According to DFT (PBEsol), Co$_2$SbAsSe$_2$ in P2$_1$ has a bulk modulus of 133 GPa. At the DFT-LDA level, NiLaSb$_2$ in P4/nmm (-0.5% (110) biaxial strain) shows a density of states within about 0.2 eV of the Fermi level of 0.655 states/eV per atom.